OH-terminated α-quartz SiO₂(0001) with 9.7 OH nm⁻² as geminal silanols, C atom (in CH2; bonded to 2 H, and to O and Si of the surface) of reacted CH2 (turned into CH3O (with OH from the slab, on Si)), θ = 0.70 nm⁻² / r2SCAN ΔSCF on r2SCAN+rVV10 geometries (remark: its lab check passed, but had no case like this; other products may be lower) / C 1s core-level binding energy (CLBE, from the surface's pre-adsorption vacuum level, aligned to one measured peak): 291.67 eV
hydroxylated monoclinic HfO2(-111), with 2.3 terminal OH and 2.3 bridging OH per nm², C atom (bonded to 2 H, C and Ru) of intact adsorbed (2,4-dimethylpentadienyl)(ethylcyclopentadienyl)ruthenium, coverage 0.76 per nm² / HSE06 ΔSCF on r2SCAN+rVV10 geometries (remark: its lab check passed, but had no case like this) / C 1s core-level binding energy (CLBE, from the surface's pre-adsorption vacuum level, aligned to one measured peak): 288.96 eV
Ru(0001) with 1 ML of H in fcc sites, C atom (in CHF2; bonded to H and 2 F, and to Ru of the surface) of reacted CF2 (turned into CHF2 (with H from the slab, on Ru)), θ = 0.99 nm⁻² / PBEsol ΔSCF on r2SCAN+rVV10 geometries (remark: its lab check passed, but had no case like this; other products may be lower) / Fermi-referenced C 1s XPS binding energy calibrated to a single measured peak: 287.18 eV
Mo(110)-(2×1) with 0.5 ML of O in threefold hollow sites, C atom (bonded to 2 F and C, and to Mo of the surface; one of 2 alike) of intact adsorbed hexafluorobutadiene, θ = 0.89 nm⁻² / r2SCAN ΔSCF on r2SCAN+rVV10 geometries (remark: its lab check passed, but had no case like this; a bond of the surface opens) / Fermi-referenced C 1s XPS binding energy calibrated to a single measured peak: 287.66 eV